Relaxed structures from a DFT study of a recoiling P atom in GaP (F-43m); bonded to 4 Ga, 144-atom cell at 0 K, 48° from pointing at a bonded neighbour, on a line that passes 1.6 Å from the Ga atom 4.2 Å ahead

They can include metastable forms, forms that only their symmetry keeps from distorting, and reference structures, such as a clean host or a free molecule. Many lattices were held, and may come from another functional. Learned potentials proposed many of the starting structures, and made any amorphous part.

A supercell after a recoil (72 Ga and 72 P atoms), relaxed in r2SCAN:
144
Lattice="10.9336 -8.2002 -8.2002 10.9336 -8.2002 8.2002 -10.9336 -8.2002 8.2002" pbc="T T T"
Ga 8.259 -8.282 -5.414
P 15.038 -12.255 -4.142
P 6.854 -9.655 -4.084
P 12.439 -9.671 -3.991
Ga 8.232 -11.013 -2.738
Ga 5.477 -8.266 -2.75
Ga 10.985 -8.302 -2.735
Ga 13.93 -10.916 -2.498
P 6.868 -12.393 -1.384
P 4.115 -9.635 -1.374
P 9.599 -9.646 -1.374
P 6.844 -6.899 -1.382
P 4.115 -4.158 -1.376
P 12.383 -12.347 -1.346
P 14.529 -15.542 -0.436
Ga 2.737 -13.793 -0.036
Ga 8.241 -13.737 -0.007
Ga 5.493 -11.019 -0.038
Ga 10.95 -11.027 -0.019
Ga 2.751 -8.267 0.002
Ga 8.219 -8.274 -0.035
Ga 5.482 -5.527 -0.011
Ga 2.735 -2.788 -0.027
Ga 13.574 -13.613 0.247
Ga 16.449 -16.538 0.321
P 4.128 -12.442 1.278
P 1.377 -9.655 1.339
P 6.857 -9.647 1.323
P -1.382 -6.918 1.313
P 1.384 -4.155 1.347
P 1.365 -15.119 1.368
P 6.869 -15.105 1.357
P -1.375 -12.371 1.351
P 9.582 -12.368 1.38
P 15.063 -12.249 1.396
P 12.295 -9.668 1.397
P 4.118 -6.887 1.366
P -1.325 -1.452 1.409
P 12.21 -15.082 1.51
P 17.86 -15.072 1.458
Ga 2.742 -11.117 2.615
Ga 2.732 -16.499 2.724
Ga 8.255 -16.46 2.706
Ga -0.008 -13.749 2.726
Ga 5.513 -13.716 2.704
Ga 16.418 -13.701 2.726
Ga -2.782 -11.001 2.668
Ga 8.207 -10.992 2.721
Ga -0.028 -8.28 2.669
Ga 5.494 -8.287 2.691
Ga 10.911 -8.26 2.747
Ga -2.694 -5.55 2.725
Ga 2.75 -5.501 2.725
Ga 13.673 -16.483 2.756
Ga 10.872 -13.729 2.828
Ga 13.699 -10.976 2.796
Ga 0.082 -2.804 2.783
P 4.111 -9.784 3.912
P 6.95 -6.889 3.946
P -1.375 -9.652 4.045
P 1.307 -6.869 3.995
P 6.87 -17.871 4.056
P 12.309 -17.845 4.128
P -1.318 -15.117 4.138
P 4.098 -15.092 4.063
P 15.046 -15.086 4.084
P -4.083 -12.354 4.103
P 1.372 -12.387 4.068
P 12.299 -12.352 4.125
P 6.837 -12.344 4.109
P 9.548 -9.627 4.115
P -4.066 -6.922 4.082
P -1.326 -4.172 4.101
P 9.528 -15.111 4.166
Ga 2.718 -8.337 5.127
Ga 5.585 -5.426 5.215
Ga 5.653 -16.318 5.262
Ga 2.778 -13.693 5.449
Ga 0.033 -10.979 5.446
Ga -2.68 -8.266 5.446
Ga 8.214 -19.232 5.472
Ga 13.671 -19.219 5.488
Ga 10.943 -16.477 5.487
Ga -2.711 -13.734 5.464
Ga 8.181 -13.714 5.483
Ga 13.682 -13.731 5.463
Ga -5.436 -10.99 5.477
Ga 10.924 -10.991 5.474
Ga 5.468 -10.94 5.465
Ga 8.153 -8.239 5.471
Ga -5.434 -5.593 5.485
Ga 0.055 -5.519 5.47
P 4.624 -7.348 5.918
P 12.301 -20.592 6.836
P 6.777 -20.55 6.799
P 9.565 -17.85 6.826
P 1.427 -15.102 6.792
P 12.318 -15.101 6.833
P -1.328 -12.365 6.804
P 9.562 -12.364 6.849
P 4.117 -12.334 6.826
P -4.052 -9.622 6.823
P 1.434 -9.578 6.753
P 12.286 -9.618 6.831
P -6.815 -6.941 6.826
P -1.318 -6.892 6.826
P 6.806 -15.103 6.861
P 6.799 -9.579 6.899
Ga 5.229 -19.113 7.944
Ga 8.174 -21.918 8.185
Ga 10.935 -19.213 8.191
Ga 8.18 -16.505 8.188
Ga 0.051 -13.714 8.172
Ga 5.456 -13.693 8.204
Ga 10.943 -13.734 8.189
Ga -2.689 -10.993 8.182
Ga 8.2 -10.978 8.206
Ga 2.762 -10.942 8.186
Ga -5.431 -8.269 8.185
Ga 10.911 -8.265 8.208
Ga 0.083 -8.237 8.182
Ga 2.58 -16.317 8.39
P 6.728 -17.873 9.443
P -1.297 -15.111 9.488
P -4.066 -12.354 9.53
P 1.395 -12.345 9.545
P -6.823 -9.611 9.523
P -1.314 -9.627 9.538
P 4.135 -15.091 9.589
P 6.861 -12.386 9.584
P 4.12 -9.785 9.737
Ga -2.644 -13.735 10.829
Ga 5.501 -16.501 10.925
Ga 2.721 -13.716 10.949
Ga -5.467 -10.98 10.858
Ga 0.024 -10.991 10.933
Ga 5.489 -11.117 11.036
P 4.124 -17.81 12.331
P 1.363 -15.104 12.296
P -1.351 -12.37 12.273
P 4.106 -12.442 12.375
Ga 2.733 -16.467 13.668
Ga -0.008 -13.735 13.661
P -1.383 -15.09 15.028
